First-principles data

Bi2AsSe2 (space group C2/m)
functional: HSE06+D3(BJ)
computed lowest direct band-gap energy E_dir: 0.525 eV

Bi2O2Te (space group I4/mmm), shear strain of +4.5% between the [100] and [001] directions
functional: r²SCAN+rVV10
remark: doubtful: the gap is so narrow that the bands may be crossed or inverted
computed lowest direct band-gap energy E_dir: 1.416 eV

OsO2F4 (space group P6_1), +1% isotropic strain within the (0001) plane
functional: r²SCAN+D3(BJ)
computed lowest direct band-gap energy E_dir: 2.426 eV

GeSi5 (space group P-3m1), -1% strain applied along the [0001] axis
functional: GFN1-xTB (tight binding)
computed lowest direct band-gap energy E_dir: 0.804 eV

CN2OS2 (space group P2_12_12_1)
functional: r²SCAN+D3(BJ)
computed lowest direct band-gap energy E_dir: 2.657 eV

Tl2Ni3Se4 (space group Fmmm)
functional: LAK
computed lowest direct band-gap energy E_dir: 0.506 eV

TiMnRhGe (space group F-43m)
functional: revPBE0
computed lowest direct band-gap energy E_dir: 2.231 eV

Mg2Hg4SSe5 (space group P3m1), ε_biax = -3% in the (0001) plane, all other strains zero
functional: hybrid DFT (HSE06)
computed lowest direct band-gap energy E_dir: 0.513 eV